Simulation summary

The scandium–magnesium complex (Sc_{Hf}–Mg_{Hf}) in monoclinic HfO2 was studied in DFT (r2SCAN), where its relative energy of the most stable configuration found at 4.54 Å separation (q = -3, closest pair set to zero) equals -0.10 eV.